Relaxed structures from a DFT study of the reaction Ni(CH2CHCH2)(Cp)* → Ni(cyclo[CCHCHCHCH])(CH2CHCH2)* + H* on Al/Ni-terminated NiAl(110) precovered with 3.0 (Cp) per nm²

They can include metastable forms and reference structures, such as a clean host or a free molecule. Learned potentials proposed many of the starting structures, and made any amorphous part.

A slab (Al56C25H25Ni56), relaxed in rev-vdW-DF2 with the first 56 atoms held:
162
Lattice="14.112 0 0 -4.704 11.6418 0 0 0 27.5" pbc="T T F"
Ni 0 0 6
Ni 7.056 0 6
Al 4.704 0.832 6
Al 11.76 0.832 6
Ni 2.352 1.663 6
Ni 9.408 1.663 6
Al 0 2.495 6
Al 7.056 2.495 6
Ni 4.704 3.326 6
Ni 11.76 3.326 6
Al 2.352 4.158 6
Al 9.408 4.158 6
Ni 0 4.989 6
Ni 7.056 4.989 6
Al -2.352 5.821 6
Al 4.704 5.821 6
Ni 2.352 6.652 6
Ni 9.408 6.652 6
Al 0 7.484 6
Al 7.056 7.484 6
Ni -2.352 8.316 6
Ni 4.704 8.316 6
Al 2.352 9.147 6
Al 9.408 9.147 6
Ni 0 9.979 6
Ni 7.056 9.979 6
Al -2.352 10.81 6
Al 4.704 10.81 6
Ni 3.528 0 8.037
Ni 10.584 0 8.037
Al 1.176 0.832 8.037
Al 8.232 0.832 8.037
Ni 5.88 1.663 8.037
Ni 12.936 1.663 8.037
Al 3.528 2.495 8.037
Al 10.584 2.495 8.037
Ni 1.176 3.326 8.037
Ni 8.232 3.326 8.037
Al -1.176 4.158 8.037
Al 5.88 4.158 8.037
Ni 3.528 4.989 8.037
Ni 10.584 4.989 8.037
Al 1.176 5.821 8.037
Al 8.232 5.821 8.037
Ni -1.176 6.652 8.037
Ni 5.88 6.652 8.037
Al 3.528 7.484 8.037
Al 10.584 7.484 8.037
Ni 1.176 8.316 8.037
Ni 8.232 8.316 8.037
Al -1.176 9.147 8.037
Al 5.88 9.147 8.037
Ni -3.528 9.979 8.037
Ni 3.528 9.979 8.037
Al 1.176 10.81 8.037
Al 8.232 10.81 8.037
Al -0.001 2.514 9.989
Al 7.044 2.497 10.028
Ni 11.755 3.357 10.047
Al 9.4 4.17 9.997
Ni 9.387 6.697 10.023
Ni 4.71 8.281 10.028
Al 2.343 9.149 9.995
Ni 0 10.002 10.006
Al 4.705 10.824 10.05
Ni 2.347 11.633 10.03
Ni 9.373 11.627 10.043
Al 4.677 0.834 10.051
Al 11.715 0.846 10.07
Ni 2.372 1.697 10.058
Ni 9.39 1.661 10.115
Al 2.36 4.181 10.09
Ni -0.022 5.013 10.12
Ni 7.011 5.005 10.076
Al -2.34 5.848 10.063
Al 4.697 5.813 10.133
Ni 2.346 6.636 10.09
Al -0.015 7.488 10.074
Al 7.058 7.503 10.079
Ni -2.344 8.353 10.103
Al 9.415 9.172 10.129
Ni 7.089 10 10.099
Al -2.357 10.833 10.095
Ni 4.681 3.337 10.168
Ni 5.884 1.649 11.917
Ni 12.958 1.747 11.893
Ni 1.101 3.338 11.942
Ni 8.276 3.317 11.913
Ni 10.536 4.981 11.918
Ni 1.223 8.364 11.934
Ni 3.473 9.963 11.92
Al 1.114 0.873 12.011
Al 8.261 5.784 12.05
Al 5.823 9.203 12.009
Ni 3.52 0.086 12.085
Ni 10.47 0.058 12.084
Ni -1.199 6.661 12.12
Ni 5.915 6.746 12.123
Al 3.505 7.535 12.099
Al 10.567 7.46 12.057
Ni 8.21 8.296 12.141
Al -1.081 9.198 12.082
Al 1.18 10.801 12.122
Al 8.172 10.939 12.149
Al 8.15 0.845 12.231
Al 10.591 2.542 12.199
Al 5.955 4.078 12.179
Al -1.221 4.15 12.216
Ni 3.456 5.019 12.177
Al 1.138 5.835 12.193
Ni -3.411 9.972 12.164
Al 3.46 2.513 12.276
H 3.403 0.071 13.847
C 5.022 6.911 14.046
C 3.554 1.181 14.114
C 4.211 4.699 14.147
C 6.15 6.029 14.121
C 3.797 6.076 14.053
C 9.175 8.184 14.063
C 10.406 9.012 14.065
C 8.054 9.078 14.127
C -4.103 10.388 14.127
C 5.675 4.647 14.199
C 8.542 10.466 14.173
C 10.154 0.329 14.308
C -1.033 6.397 14.286
H 5.972 11.021 14.415
C 0.387 6.33 14.544
H 7.116 6.333 14.526
H 2.89 6.435 14.534
H 9.168 7.183 14.5
H -1.604 7.304 14.474
H 5.014 7.918 14.469
H -2.785 8.673 14.54
C 8.741 0.473 14.564
H 5.746 0.961 14.612
C 10.749 1.613 14.566
H 11.821 1.803 14.597
H 3.601 3.931 14.623
H 11.5 4.832 14.589
C -1.553 5.08 14.562
H 1.019 7.217 14.608
H 7.091 8.786 14.55
H -3.471 11.157 14.572
H 1.428 1.777 14.682
H 3.341 11.28 14.652
H 6.177 3.904 14.819
H 8.063 11.2 14.827
C 4.773 1.345 14.915
C 8.496 1.812 14.932
C 9.722 2.511 14.928
C -0.481 4.243 14.915
C 0.711 5.011 14.912
C 2.481 1.729 14.959
H 7.524 2.237 15.168
H -0.544 3.182 15.151
H 9.841 3.568 15.152
H 1.696 4.625 15.158
C 4.456 1.97 16.098
C 3.039 2.216 16.122
H 5.153 2.233 16.894
H 2.497 2.708 16.93
